Computed values

When orthorhombic LaZn (#62) is calculated with r2SCAN meta-GGA, the imaginary part of the interband dielectric function at 3 eV is 7.6 and the imaginary part of the interband dielectric function at 5 eV is 3.1.
We ran r2SCAN meta-GGA on LiTlPbO4 (Imma) and found that its avg. Bader charge (Li) is 0.92 e, its avg. Bader charge (Tl) is 1.57 e, its avg. Bader charge (Pb) is 2.06 e and its avg. Bader charge (O) is -1.14 e.
When tetragonal Ti2IrPt (#123) is calculated with r2SCAN meta-GGA, the real part of the dielectric function at 633 nm is 2.2 and the dielectric loss factor ε″ at 633 nm wavelength is 25.
When tetragonal ZrTi2PdN (#123) is calculated with r2SCAN meta-GGA, the 4d orbital population per Zr atom (occupied states) is 2.9, the normalized first moment of the occupied Zr 4d projected density of states about EF is -2.46 eV, the 3d orbital population per Ti atom (occupied states) is 2.7, the normalized first moment of the occupied Ti 3d projected density of states about EF is -1.93 eV, the 4d orbital population per Pd atom (occupied states) is 9.2 and the normalized first moment of the occupied Pd 4d projected density of states about EF is -3.44 eV.
We ran r2SCAN+U on monoclinic Na3Fe2(PO4)3 (#15) and found that its bulk/shear modulus ratio is 1.92, its speed of sound (longitudinal) is 7.47 km/s, its vt is 4.15 km/s, its average acoustic velocity is 4.62 km/s, its ΘD is 602 K and its minimum lattice contribution to the thermal conductivity is 1.7 W m⁻¹ K⁻¹.
We ran r2SCAN meta-GGA on triclinic Nd2Mn3Sb4S12 (#2) and found that its mean Nd Bader volume is 18.6 Å3, its mean Mn Bader volume is 11.9 Å3, its mean Sb Bader volume is 22.0 Å3 and its mean S Bader volume is 25.8 Å3.
When MnPd3Al2 (P4/mmm) is calculated with r2SCAN meta-GGA, the colour parameter L* is 78, the a* is -3, the CIELAB b* is 7 and the chroma in the CIE L*a*b* colour space is 7.
We ran r2SCAN+rVV10 on triclinic C13H10ClFO3S2 (#2) and found that its E above hull is 258 meV per atom, its energy of cohesion is 4.94 eV per atom and its D_calc is 1.71 g/cc.
We ran r2SCAN+rVV10 on monoclinic C18H17ClFNOS (#4) and found that its avg. Bader charge (F) is -0.69 e.
When monoclinic V2Pd4Cu3 (#12) is calculated with r2SCAN meta-GGA, the density of states at the Fermi level is 0.63 per eV per atom.
When rhombohedral Sc4PdCu2In (#166) is calculated with r2SCAN meta-GGA, the closest Sc–Pd contact distance is 2.73 Å, the closest Sc–Cu contact distance is 2.81 Å and the closest Sc–In contact distance is 2.95 Å.
We ran r2SCAN+rVV10 on orthorhombic Fr2Sb3 (#69) and found that its mean Fr Bader volume is 47.8 Å3 and its mean Sb Bader volume is 49.2 Å3.
We ran r2SCAN meta-GGA on trigonal V8Al4C3N (#164) and found that its closest V–N contact distance is 2.00 Å, its closest V–C contact distance is 2.01 Å and its closest V–Al contact distance is 2.72 Å.
We ran r2SCAN meta-GGA on cubic WMn4Ru (#216) and found that its colour parameter L* is 83, its a* is 0.00, its CIELAB b* is 3 and its chroma in the CIE L*a*b* colour space is 3.
We ran r2SCAN meta-GGA on triclinic Sn(PO4)(OH) (#2) and found that its E above hull is 9 meV per atom, its energy of cohesion is 4.87 eV per atom, its D_calc is 4.14 g/cc and its ΔEf with SOC is -1.969 eV per atom.
When CsRbGeBr4 (I4mm) is calculated with r2SCAN+rVV10, the energy separation between the two highest valence bands is 1.87 eV.
We ran r2SCAN meta-GGA on orthorhombic Zr2AlSe (#63) and found that its colour parameter L* is 73, its a* is 1, its CIELAB b* is 5 and its chroma in the CIE L*a*b* colour space is 5.
When orthorhombic USiPO (#26) is calculated with r2SCAN meta-GGA, the magnitude of the spin contribution to the uranium magnetic moment in the presence of SOC is 1.97 μB.
When triclinic calcium magnesium diphosphate (#2) is calculated with r2SCAN meta-GGA, the avg. Bader charge (Ca) is 1.68 e, the avg. Bader charge (Mg) is 1.79 e, the avg. Bader charge (P) is 3.88 e and the avg. Bader charge (O) is -1.60 e.
We ran HSE06 hybrid DFT on orthorhombic TlMnScS3 (#63) and found that its computed minimum vertical gap between the valence and conduction bands is 2.50 eV and its computed E_gap with SO coupling is 2.37 eV.
We ran r2SCAN shifted to the HSE06 gap on Cs2UAs2O9 (Pmmn) and found that its lowest photon energy with direct absorption coefficient α_dir ≥ 1 μm⁻¹ is 4.97 eV, its computed absorption onset relative to the band gap is 0.28 eV, its lowest photon energy with direct absorption coefficient α_dir ≥ 10 μm⁻¹ is 5.77 eV, its α_direct at λ = 589 nm is 0.00 per μm and its ideal PCE at 0.5 μm absorber thickness (direct transitions only) is 0.0 %.
When β1-K2ThF6 is calculated with r2SCAN meta-GGA, the 3p orbital population per K atom (occupied states) is 6.0, the mean energy of the filled potassium 3p states measured from the valence band edge is -9.06 eV, the 6d orbital population per Th atom (occupied states) is 1.1, the mean energy of the filled thorium 6d states measured from the valence band edge is -2.17 eV, the 5f orbital population per Th atom (occupied states) is 0.5 and the mean energy of the filled thorium 5f states measured from the valence band edge is -1.33 eV.
We ran r2SCAN meta-GGA on trigonal dimagnesium silicate (#164) and found that its computed band gap is 5.6 eV. Measurements on Mg2SiO4 (forsterite, Pnma) find a band gap of 7.8 eV.
We ran r2SCAN+U+rVV10 on monoclinic Tl2MnI2Br4 (#12) and found that its orbital-resolved DOS at EF for Tl 6s (eV⁻¹ per Tl atom) is 0.001, its orbital-resolved DOS at EF for Tl 6p (eV⁻¹ per Tl atom) is 0.001, its orbital-resolved DOS at EF for Mn 3d (eV⁻¹ per Mn atom) is 0.004, its orbital-resolved DOS at EF for I 5p (eV⁻¹ per I atom) is 0.080 and its orbital-resolved DOS at EF for Br 4p (eV⁻¹ per Br atom) is 0.014.